Calculated properties

silver zirconium sulfide Ag2ZrS3 (space group Cc)
functional: r²SCAN
mean electron mass: 1.30 electron masses

CoZnRb3Cs3O5 (space group Cm)
functional: r²SCAN+U
mean electron mass: 0.43 electron masses

rubidium sodium plutonium oxide RbNa2Pu2O7 (space group Cmcm)
functional: r²SCAN
mean electron mass: 4.20 electron masses

potassium calcium bismuth fluoride KCaBiF6 (space group P-6)
functional: r²SCAN
mean electron mass: 1.70 electron masses

rubidium calcium thorium telluride Rb2CaThTe4 (space group P2/m)
functional: r²SCAN+rVV10
mean electron mass: 0.75 electron masses

Sr2CsAtO6 (space group R3)
functional: r²SCAN
mean electron mass: 1.20 electron masses

cesium strontium lead fluoride Cs3SrPb2F9 (space group P-3m1)
functional: r²SCAN
mean electron mass: 1.80 electron masses

Na3Ti2VO6 (space group P-1)
functional: r²SCAN+U
mean electron mass: 22.00 electron masses

sodium thallium indium oxide Na4Tl3InO8 (space group R-3m)
functional: r²SCAN
mean electron mass: 0.28 electron masses

C2H3N (acetonitrile) (space group Cmc21)
functional: r²SCAN+rVV10
mean electron mass: 1.30 electron masses

cesium thallium iodide Cs4TlI5 (space group I4)
functional: r²SCAN+rVV10
mean electron mass: 0.63 electron masses

sodium cerium promethium sulfide Na4Ce3PmS8 (space group R-3m)
functional: r²SCAN
mean electron mass: 2.00 electron masses

Cs2Bi2US6 (space group C2/m)
functional: r²SCAN+rVV10
mean electron mass: 21.00 electron masses

Cs3La2PuTe6 (space group C2/m)
functional: r²SCAN+rVV10
mean electron mass: 21.00 electron masses

CsMgInF6 (space group Imma)
functional: r²SCAN
mean electron mass: 0.64 electron masses

C4H2CsN3O4 (space group P21/c)
functional: r²SCAN+rVV10
mean electron mass: 3.00 electron masses

calcium platinum vanadium oxide CaPtV2O8 (space group P-3m1)
functional: r²SCAN
mean electron mass: 2.70 electron masses

CdMnLa2As2O2 (space group P-4m2)
functional: r²SCAN
mean electron mass: 0.65 electron masses

lanthanum yttrium oxide La5Y3O12 (space group I212121)
functional: r²SCAN
mean electron mass: 0.69 electron masses

LaPrO2Te (space group I4mm)
functional: r²SCAN
mean electron mass: 2.70 electron masses

RbPoS3 (space group P-1)
functional: r²SCAN+rVV10
mean electron mass: 0.55 electron masses

FeSi-type ruthenium monosilicide (space group P213)
functional: r²SCAN
mean electron mass: 1.50 electron masses

lithium chromium oxide Li6Cr2O7 (space group P-1)
functional: r²SCAN+U
mean electron mass: 12.00 electron masses

francium platinum oxide Fr3Pt2O4 (space group Cmcm)
functional: r²SCAN
mean electron mass: 7.50 electron masses

cesium magnesium tin bromide Cs2MgSnBr6 (space group Fm-3m)
functional: r²SCAN+rVV10
mean electron mass: 0.36 electron masses

C8H20S2Si2 (space group P-1)
functional: r²SCAN+rVV10
mean electron mass: 4.10 electron masses

CsICl2 (cesium dichloroiodide) (space group R-3m)
functional: r²SCAN+rVV10
mean electron mass: 1.90 electron masses

Hg5O4Br2 (space group Ibam)
functional: r²SCAN
mean electron mass: 0.24 electron masses

In4AsP3 (space group P-43m)
functional: r²SCAN+rVV10
mean electron mass: 0.07 electron masses

C46H26Cl6 (space group P-1)
functional: r²SCAN+rVV10
mean electron mass: 0.25 electron masses

lead manganese bromide PbMnBr6 (space group P-31m)
functional: r²SCAN+U+rVV10
mean electron mass: 5.40 electron masses

Cs3AcAs2O8 (space group P-3m1)
functional: r²SCAN
mean electron mass: 0.42 electron masses